DFT results

LiCa2Mg3Au6 (Cmmm)
functional: DFT-r2SCAN
density: 9.544 g/cm³
mean distance to the nearest neighbour: 2.837 Å
lattice constant a: 4.777 Å
lattice constant b: 14.21 Å
lattice constant c: 6.876 Å
mean distance from Ca to its 14 nearest neighbours: 3.215 Å

SrPt3Zn2 (P6/mmm)
functional: DFT-r2SCAN
density: 12.29 g/cm³
mean distance to the nearest neighbour: 2.681 Å
lattice constant a: 5.601 Å
lattice constant c: 3.997 Å
mean distance from the Pt site to its 8 nearest neighbours: 2.686 Å

monoclinic Cu2AuPtPd (Cm)
functional: DFT-r2SCAN
density: 14.58 g/cm³
mean distance to the nearest neighbour: 2.627 Å
lattice constant a: 8.357 Å
lattice constant b: 3.925 Å
lattice constant c: 5.841 Å
β of the conventional cell: 131.9 °

monoclinic PtSeS (P2/m)
functional: rVV10
density: 7.951 g/cm³
mean distance to the nearest neighbour: 2.470 Å
lattice constant a: 6.394 Å
lattice constant b: 3.694 Å
lattice constant c: 11.00 Å
β of the conventional cell: 100.2 °